Crystal, Symmetry, Case, Theory, Remark, Result
ZnPbSe2, #123, -, r2SCAN meta-GGA, doubtful: two programs disagree under PBEsol, reflectance at 589 nm 55.30 %; extinction coefficient at 589 nm 3.033
YZrPSe (11-20) surface, #160, t_film = 7.5 Å, mBEEF, doubtful: it includes the strain energy of another functional's geometry, surface energy 1.19 J/m²